Simulation summary

Calculations on Al4TeSeS2 in R3m with PBE+D4 yield a hole effective mass (harmonic mean over directions) of 0.308 mₑ.
With PBE+D3(BJ), we obtain for CdHgBr4 in P-4m2 (+1% isotropic strain within the (001) plane) (remark: without LO-TO splitting) a highest optical phonon frequency at Γ of 185 1/cm.
With DFT-PBE, we obtain for AuBiSn2 in P-3m1 an electronic DOS in a window of about ±0.2 eV centered on the Fermi energy of 0.464 states/eV per atom and a mean carrier speed at the Fermi energy of 9.498 10⁵ m/s.
With PET-OMat-S (machine-learned potential), we obtain for La2Co3 in Cmce (+1% biaxial strain in the (001) plane) an energy difference ΔE with respect to the unstrained lattice of 0.508 meV per atom and a mean in-plane stress (negative in compression) of 0.414 GPa.
With MACE-MPA-0 (machine-learned potential), we obtain for La2ScFeO6 in P4/mmm an atomic volume of 12.8 Å³/atom.
Calculations on Zr3NbC4 in R-3m (+2% isotropic strain within the (0001) plane) with DFT (LDA) yield a calculated electronic band gap of 0.00 eV.
With DFT-PBEsol, we obtain for TiO2 in Fd-3m a calculated electronic band gap of 3.38 eV. In the lab, TiO2 (anatase, I41/amd) shows a band gap of 3.2 eV.
Calculations on Ba3HfTi2O9 in Pmm2 (+2.4% biaxial strain in the (100) plane) with DFT-PBE yield a longest Ba bond length in the first coordination shell of 3.156 angstrom and a relative change in the (100) interplanar spacing of -1.434 %.